Calculated properties

When the hafnium tin sulfide HfSnS$_{4}$ (space group P2/m) is calculated with r2SCAN+rVV10, the average atomic basin volume of hafnium from Bader analysis is 12.1 Å^3, the average atomic basin volume of tin from Bader analysis is 14.3 Å^3 and the average atomic basin volume of sulfur from Bader analysis is 27.8 Å^3.
We ran r²SCAN on intermetallic Mg$_{3}$Pd$_{3}$Au$_{2}$ (space group Pmmm) and found that its average atomic basin volume of magnesium from Bader analysis is 5.7 Å^3, its average atomic basin volume of palladium from Bader analysis is 20.7 Å^3 and its average atomic basin volume of gold from Bader analysis is 25.1 Å^3.
We ran r2SCAN+rVV10 on Tl$_{3}$CrSb$_{2}$Te$_{6}$ (space group C2/m) and found that its average atomic basin volume of thallium from Bader analysis is 31.5 Å^3, its average atomic basin volume of chromium from Bader analysis is 12.9 Å^3, its average atomic basin volume of antimony from Bader analysis is 25.3 Å^3 and its average atomic basin volume of tellurium from Bader analysis is 36.9 Å^3.
When TiVRu2 (space group P4/mmm) is calculated with r²SCAN, the average atomic basin volume of titanium from Bader analysis is 8.8 Å^3, the average atomic basin volume of vanadium from Bader analysis is 9.7 Å^3 and the average atomic basin volume of ruthenium from Bader analysis is 18.5 Å^3.
When MnNi2Pt (space group P4/mmm) is calculated with r²SCAN, the average atomic basin volume of manganese from Bader analysis is 9.9 Å^3, the average atomic basin volume of nickel from Bader analysis is 11.2 Å^3 and the average atomic basin volume of platinum from Bader analysis is 18.0 Å^3.
We ran r2SCAN+rVV10 on KI$_{2}$Br$_{6}$ (space group C2/c) and found that its average atomic basin volume of potassium from Bader analysis is 23.5 Å^3, its average atomic basin volume of iodine from Bader analysis is 34.2 Å^3 and its average atomic basin volume of bromine from Bader analysis is 38.1 Å^3.
We ran r²SCAN on the zirconium gallium antimonide Zr$_{2}$GaSb (space group P2$_{1}$/m) and found that its average atomic basin volume of zirconium from Bader analysis is 16.7 Å^3, its average atomic basin volume of gallium from Bader analysis is 21.5 Å^3 and its average atomic basin volume of antimony from Bader analysis is 28.8 Å^3.
We ran r2SCAN+U on BaMn(BO$_{3}$)$_{2}$ (space group R-3) and found that its average atomic basin volume of barium from Bader analysis is 23.9 Å^3, its average atomic basin volume of manganese from Bader analysis is 6.6 Å^3, its average atomic basin volume of boron from Bader analysis is 1.6 Å^3 and its average atomic basin volume of oxygen from Bader analysis is 14.0 Å^3.